Calculated properties

r²SCAN run on Al₃Ru(100) surface [P4₂/mnm, no. 136], 9.7 Å thick film finished: surface formation energy = 2.32 J m-2
GGA-PBEsol run on Rh₂CaSi₂(100) surface [I4/mmm, no. 139], 4.0 Å thick film finished: surface formation energy = 1.83 J m-2
r²SCAN run on IrCo2 [C2/m], (001) surface, 17.5 Å film (remark: doubtful: it includes the strain energy of another functional's geometry) finished: surface formation energy = 2.33 J m-2
GGA-PBEsol run on Sc₅As₄S(100) surface [I4/m, no. 87], 8.5 Å thick film finished: surface formation energy = 1.09 J m-2
r2SCAN+rVV10 run on PdSn [P63/mmc], (10-10) surface, 3.5 Å film finished: surface formation energy = 1.18 J m-2
PET-OMat-S (machine-learned potential) run on Ag2Al [C2/m], (100) surface, 9.9 Å film finished: surface formation energy = 0.87 J m-2
GGA-PBEsol run on Ti2Ru [Cmcm], (001) surface, 11.0 Å film finished: surface formation energy = 2.43 J m-2
HSE run on K2MgGeSe4 [I-42m], (001) surface, 10.0 Å film finished: surface formation energy = 0.76 J m-2
vdW-DF-cx run on Ag₂B₂SSe₃(100) surface [C2, no. 5], 13.5 Å thick film (remark: doubtful: it includes the strain energy of another functional's geometry) finished: surface formation energy = 0.74 J m-2
r²SCAN run on La2CoAg [P21/m], (010) surface, 4.5 Å film finished: surface formation energy = 0.75 J m-2
DFT-LDA run on In2AlTe4 [I-42m], (101) surface, 17.0 Å film (remark: doubtful: it includes the strain energy of another functional's geometry) finished: surface formation energy = 0.36 J m-2
GGA-PBEsol run on InAu₅(110) surface [P2/m, no. 10], 8.5 Å thick film (remark: doubtful: the cells may differ in a second way, such as a distortion that only some of them made, so their differences needn't come from the stated change) finished: surface formation energy = 0.93 J m-2
PET-OMAD-S+D3(BJ) (machine-learned potential) run on Ga2S2Te [Cc], (010) surface, 6.9 Å film finished: surface formation energy = 0.72 J m-2
r²SCAN run on rubidium hexachlorotellurate(101) surface [I4/m, no. 87], 17.7 Å thick film finished: surface formation energy = 0.08 J m-2
r²SCAN run on Sn₄ZnCo₂(101̄1) surface [R3̄m, no. 166], 3.6 Å thick film finished: surface formation energy = 0.90 J m-2
r2SCAN+rVV10 run on NiInO₃(112̄0) surface [R3c, no. 161], 7.8 Å thick film (remark: doubtful: it includes the strain energy of another functional's geometry) finished: surface formation energy = 1.53 J m-2